DFT results

splitting of adsorbed H2 into 2 adsorbed hydrogen atoms on the rhodium (111) surface carrying 1.3 cyclopentadienyl groups per square nanometer, A = 1.57 nm²; rev-vdW-DF2 (remark: this method missed its lab check on clean surfaces' barriers); reverse activation barrier from the separately adsorbed products 0.65 eV; ETS − E(gas-phase reactant) -0.40 eV
Ti (P63/mmc, #194), under uniaxial tension along [0001], all other stress components relaxed; r2SCAN (remark: in r2SCAN the structure is unstable, or nearly so, even before it's strained); lateral strain ε_lat parallel to [2-1-10] at 1% axial extension -0.3 %; lateral strain ε_lat parallel to [2-1-10] at 2.5% axial extension -0.7 %; lateral strain ε_lat parallel to [2-1-10] at 5% axial extension -1.2 %; lateral strain ε_lat parallel to [2-1-10] at 7.5% axial extension -1.8 %; lateral strain ε_lat parallel to [2-1-10] at 10% axial extension -2.5 %; lateral strain ε_lat parallel to [2-1-10] at 12.5% axial extension -3.1 %
Si(100)-(2×1) passivated with one H per dimer atom (two per dimer), etch step (*Ge)2(*SiH)SiH + H2O2(g) → (*Ge)2SiH(OH) + *SiH(OH) (H2O2 breaking the Si-Si dimer bond; Ge in place of two of the site's Si neighbours), cell area 1.18 nm²; r2SCAN+rVV10 (remark: not checked against measurements; other bonds change too); energy of the product relative to the separated reactants -5.09 eV
fcc Ir(111)/Ir(111) interface with 12.1 × 10¹⁴ S atoms/cm² between the two sides, written bottom/top, close-packed rows ∥, the two leads aligned with each other; PBEsol + SOC + Landauer transport (remark: the same calculation in r2SCAN missed its lab check on sharp joins of pure metals; an idealized interface); Sharvin-corrected specific resistance 0.878 fΩ m²; mean reflection coefficient for electrons 61.4 %; conductance per area from the Landauer formula 0.6993 ×10¹⁵ S/m²
aqueous conversion of [In(C8H5O4)(OH)(H2O)4]⁺ (octahedral, singlet, ligand bound by 1 carboxyl O, protonated at carboxyl O) to [In(C8H4O4)(H2O)5]⁺ (pentagonal bipyramidal, singlet, ligand bound by 2 carboxyl O), balanced by liquid water; ligand, in any protonation state: phthalate; ωB97M-V/SMD//B3LYP-D4 with no outer waters (remark: not checked against measurements); change in standard Gibbs free energy at 25 °C 4.1 kJ/mol
am-SiO2 with a surface OH concentration of 4.1 per nm², Cl atom (in a molecule with no bond to the surface; bonded to Hf) of intact adsorbed HfCp2Cl2, θ = 0.69 nm⁻²; r2SCAN+rVV10 (remark: one small patch, and a learned potential made the glass; the surface is metastable, as it has a lower form); bonded Cl–Hf distance 2.39 Å; vertical distance above the highest heavy atom of the adsorbate-free surface 2.6 Å
β-Ga2O3 (C2/m, #12), Mn_Ga, lowest-energy configuration for each charge state; HSE06 (remark: the supercell may bias an open shell's anisotropy; not checked against measurements); ε(+1/0) − E_VBM at ΔV/V = -1.5% (hydrostatic) 2.179 eV; ε(+1/0) − E_VBM at ΔV/V = +1.5% (hydrostatic) 2.038 eV; thermodynamic transition level ε(+1/0) relative to the valence band maximum under -2% biaxial strain in the (001) plane 2.263 eV; thermodynamic transition level ε(+1/0) relative to the valence band maximum under +2% biaxial strain in the (001) plane 1.861 eV; Fermi level above EV at which the stable charge state changes between +1 and 0, at -1% strain under uniaxial stress along [100] 2.109 eV; Fermi level above EV at which the stable charge state changes between +1 and 0, at +1% strain under uniaxial stress along [100] 2.101 eV
C1 Si1 (P63mc, #186), 4H phase, isotropic tensile stress; r2SCAN; d(Si–C) of the most stretched bond at mean linear strain ε = 0% 1.894 Å; d(Si–C) of the most stretched bond at mean linear strain ε = 0.8% 1.910 Å; d(Si–C) of the most stretched bond at mean linear strain ε = 2% 1.933 Å; d(Si–C) of the most stretched bond at mean linear strain ε = 4% 1.973 Å; d(Si–C) of the most stretched bond at mean linear strain ε = 6% 2.012 Å; d(Si–C) of the most stretched bond at mean linear strain ε = 8% 2.052 Å
Mo(110), with half a layer of O in threefold hollows (2×1), C atom (bonded to 3 H and Al; one of 2 alike) of intact adsorbed AlMe3, coverage 0.89 per nm²; r2SCAN ΔSCF on r2SCAN+rVV10 geometries (remark: its lab check passed, but had no case like this; at best metastable, as a reacted form is lower); carbon 1s electron binding energy below the Fermi level after calibration against a single experimental peak 283.02 eV
bare rutile SnO2(110), ordered monolayer of the thiol C12H26S (R-SH → RS* + H*, R = dodecyl, H* on a surface anion); BEEF-vdW on rev-vdW-DF2 geometries (remark: not checked against measurements; sensitive to the slab's thickness; a small difference, which magnifies errors); ΔE_rxn per additional molecule for a coverage change from 2.33 to 3.11 nm⁻² (exothermic if negative) -1.8 eV
La+Ta co-substituted HfO2 with the tetragonal P42/nmc structure (cation-site fractions: 6.25% La, 6.25% Ta), σ = 0, single SQS configuration, Hf28La2Ta2O64; r2SCAN (remark: not checked against measurements; the tetragonal cell is distorted, and is tetragonal only on average); calculated bandgap energy (counting any defect levels) 4.3 eV
hydrogenated amorphous silicon carbide (SiC:H) with 42% H (modelled as Si40C44H60), reaction Si-CH3 + HCl → Si-Cl + CH4 of one molecule with one Si-CH3 bond, at one 1.89 Å bond picked as typical, with the attacked Si bonded to 4 C, and the leaving C to 3 H and 1 Si at angles of 111°, 111° and 112° to the bond; PBE0-D3(BJ) on r2SCAN+rVV10 geometries (remark: the glass is a bond-switching model); calculated Γ-point band gap of the cell before the molecule is introduced 4.67 eV; calculated HOMO–LUMO gap of the reactant-complex cell at Γ 4.68 eV; calculated E_LUMO − E_HOMO at Γ for the TS cell 4.61 eV; calculated Γ-point band gap of the product supercell 4.67 eV
the hcp Ru(0001) / about 10 Å of melt-quenched Ti3SiN4 / hcp Ru(0001) junction, the lowest in energy of 3 small samples, listed from the bottom up, close-packed rows parallel; PBEsol + Landauer transport (remark: the same calculation in r2SCAN missed its lab check on sharp joins of pure metals; a learned potential made the glass); Sharvin-corrected specific resistance 6.14 fΩ m²; mean reflection coefficient for electrons 91.2 %; conductance per area from the Landauer formula 0.1485 ×10¹⁵ S/m²
gaseous C2F5, name: pentafluoroethyl radical; ωB97X-D3(BJ); Hirshfeld q_min(F) -0.07 e; maximum F partial atomic charge (Hirshfeld) -0.05 e; Hirshfeld q_min(C) 0.10 e; maximum C partial atomic charge (Hirshfeld) 0.20 e; minimum Hirshfeld spin population on any F atom 0.00; maximum Hirshfeld spin population on a single F atom 0.11
substrate-free HfO2 film 5 cation layers thick, cut parallel to the (001) plane of the monoclinic P21/c crystal, before adsorption; r2SCAN+rVV10 (remark: not checked against measurements); ECN of cation layer 1 from each surface, averaged over the two sides 4.9; ECN of cation layer 2 from each surface, averaged over the two sides 6.3; ECN of cation layer 3 from each surface, averaged over the two sides 6.5
the reaction N2* → 2 N* on Si-terminated NbSi2(10-12); r2SCAN+rVV10//rev-vdW-DF2 (remark: the same calculation in rev-vdW-DF2 missed its lab check); transition-state energy relative to the adsorbed reactant 0.68 eV; ETS − E(gas-phase reactant) 0.23 eV
capacitor at V = 0 (film: wurtzite Zn0.67Mg0.33O (0001), both electrodes: TiN (111) with N termination), single-domain film of 8 cation layers, zigzag-chain ordering of the minority cation, abrupt interfaces, rocksalt TiN coherently strained to the film; PBEsol with a finer k-mesh on r2SCAN+rVV10 geometries (remark: the same calculation in HSE06 missed its lab check; the electrode is strained by up to 6.1%; an electrode reconstructed; a band edge is near the Fermi level in r2SCAN+rVV10, so carriers may spill into the film); electron Schottky barrier height with polarization pointing away from the interface -0.02 eV; electron barrier Φe at the interface with positive bound polarization charge 0.68 eV; Φp (P pointing away from the interface) 1.63 eV; hole barrier height for polarization directed toward the interface 0.93 eV
monoclinic ZrO2 (P21/c), S on O's site, on the O site with 3 Zr neighbours at a mean 2.09 Å, net spin 0 μB at charge +2 and 1 μB at charge +1; r2SCAN + one-dimensional multiphonon theory with HSE06 coupling (remark: it has rearranged away from the named sites; one charge is never the lowest (negative U); the carrier changes its orbital on the way; the host also self-traps holes; depends on where the coupling is taken; such values missed their lab check badly, and real capture can be far faster); hole-capture cross section of the +1 charge state at 300 K, direct multiphonon process 9.4e-18 cm²
the gas-phase dissociative ionization e⁻ + GeMe(NH2)3 → Ge(NH2)3 + CH3⁺ + 2 e⁻; r2SCAN-D4//ωB97X-D3(BJ) (remark: not checked against measurements); thermodynamic threshold energy at 0 K 13.14 eV
rock salt AlN with Zn on 6.25% of the cation sites and W on 2.08% of the cation sites, stress-free, one quasi-random Al44Zn3WN48 cell; PBEsol (remark: not checked against measurements); a-axis lattice constant 4.073 Å
short-circuited NiAl(110)/wurtzite AlN(0001)/NiAl(110) capacitor, idealized single-domain stack with sharp interfaces, film of 8 cation planes, its in-plane lattice imposed on NiAl (CsCl prototype); PBEsol on r2SCAN+rVV10 geometries (remark: the same calculation in r2SCAN+rVV10 missed its lab check; the electrode is strained by up to 6.0%; includes any change in the interface's bonding); change in the interfacial barrier EC − EF on ferroelectric switching (P away from minus toward the electrode) -0.41 eV
bixbyite Dy2O3, Zr_Dy, Wyckoff 8a site, 6-fold coordinated by O, mean neighbour distance 2.28 Å; DD-RSH-CAM; nearest-neighbour Zr–O distance, charge state +1 2.11 Å; magnitude of the Zr displacement from its lattice site for defect charge +1 0.00 Å; nearest-neighbour Zr–O distance, charge state 0 2.14 Å; magnitude of the Zr displacement from its lattice site for defect charge 0 0.17 Å; nearest-neighbour Zr–O distance, charge state -1 2.11 Å; magnitude of the Zr displacement from its lattice site for defect charge -1 0.31 Å
InGaZnO4 with an amorphous structure, O vacancy (charge +1; the missing O was bonded to 1 In, 1 Ga and 1 Zn; nearest metals Zn at 1.9 Å, Ga at 2.0 Å, In at 2.6 Å, Ga at 2.6 Å and In at 2.9 Å); HSE06 (remark: not checked against measurements; a learned potential made the glass; it may ionize in a larger cell); energy relative to the average of the two neighboring charge states (positive if this form is never stable) 0.54 eV
NiAl (Pm-3m), step along [1-10] on the (110) surface, unreconstructed, one layer high, from the vicinal (3 3 -1) surface with terraces 8.6 Å wide, second lowest-energy edge termination in PBEsol at midway chemical potentials, whose least coordinated atom is Ni with 7 neighbours, with 0.5 fewer Al atoms per period than the crystal and its terraces would have; RPBE on rescaled PBEsol geometries (remark: rough, as it depends on the slab's thickness; such dipoles came out smaller than the few measured ones); dipole moment per step-edge period μ_step (positive for a work function decrease) 0.121 D
clean Ru(0001) surface, reaction Hf(NMe2)4 → C8H23HfN4* + H* (by C-H scission; Hf(NMe2)4 = tetrakis(dimethylamido)hafnium) at a full inhibitor layer of hexanethiol (bound by HexSH → C6H13S* + ½ H2; 5.7 per nm²), less one molecule per cell,, supercell area 1.57 nm², p_gas = 10 Pa; transition-state theory on optB88-vdW//r2SCAN+rVV10 (remark: not checked against measurements; from a constrained structure, not a true saddle; with estimated vibrations); Ea(from adsorbed state, 250 °C) in the Arrhenius rate law 4.18 eV; log k (base 10, k in s⁻¹) for the surface reaction from the adsorbed state at 250 °C -31.6; log10 of the reaction probability at 250 °C -42.5
a-In–Ga–Zn–O with cation ratio In:Ga:Zn = 3:1:2, Zn atom (bonded to 4 O; 3.55 Å from the defect) at interstitial H (charge +1; as a hydroxyl; nearest metals In at 2.6 Å, In at 2.7 Å, In at 2.8 Å, Ga at 2.8 Å and In at 2.9 Å); LAK on r2SCAN geometries (remark: such values missed their lab check; a learned potential made the glass; the sign means little, as η is near 1); ⁶⁷Zn quadrupolar coupling constant C_Q 22.8 MHz
gas-phase dissociative electron attachment e⁻ + Ge(NMe2)3 → Ge(NMe2)2⁻ + NMe2; ωB97M-V//ωB97X-D3(BJ) (remark: not checked against measurements); thermodynamic threshold energy at 0 K 0.97 eV
zinc-blende SiGe (F-43m, #216), S_i, ordered alloy, lowest-energy configuration along the migration path; PBEsol (remark: a rival form or path lies close; not checked against measurements); algebraically smallest eigenvalue of Pij, the elastic dipole tensor, in the 0 charge state (positive if the crystal expands) 3.1 eV; second-largest principal component of the elastic dipole tensor for charge state 0 (positive if the defect expands the lattice) 5.3 eV; largest eigenvalue of the defect force-dipole tensor at charge 0 (positive when the defect expands the lattice) 21.3 eV
Al (Fm-3m, #225), Cu_Al–S_Al pair (with S off-center), 108-site cell, d_pair = 5.08 Å, site-to-site distance 4.88 Å, no host neighbors in common, CN(S–Al) = 3; r2SCAN; relaxation volume difference ΔΩ_rel (pair minus sum of isolated defects) 1.0 Å3; maximum host-atom displacement 0.13 Å; net Bader charge of copper -0.84 e; minimum Cu-Al distance 2.72 Å; off-center displacement of Cu 0.08 Å; net Bader charge of sulfur -1.79 e
initially clean InP(110) after adsorption of 4.1 Cl atoms per nm², cell area 1.47 nm²; r2SCAN+rVV10 (remark: a rebuilt layer, which a real surface needn't reach; from a provisional projection); mean ICOHP in the starting surface of the indium–phosphorus back bonds that remain intact, surface In subsequently bonded to 1 added Cl -4.67 eV; mean ICOHP of the intact In–P back bonds after modification, for surface In bonded to 1 added Cl -4.33 eV
gas-phase reaction NH3 → NH2 + H; a collision-limit estimate on ωB97M-V//PBE0-D3(BJ) (remark: not checked against measurements); common logarithm of an upper bound on the high-pressure-limit rate constant in s⁻¹ at 200 °C -32.7; common logarithm of an upper bound on the high-pressure-limit rate constant in s⁻¹ at 300 °C -24.0; common logarithm of an upper bound on the high-pressure-limit rate constant in s⁻¹ at 400 °C -17.9
clean Ta(110) surface, O atom (in OH; bonded to H, and to 3 Ta of the surface) of reacted acetic acid (split into C2H3O (on Ta) and OH (on Ta)), θ = 0.81 nm⁻²; PBEsol ΔSCF on r2SCAN+rVV10 geometries (remark: not checked against measurements; other products may be lower); XPS chemical shift of O 1s vs. O bonded to H and C in the free AcOH molecule, corrected by adding the adsorbate-free surface's work function -2.43 eV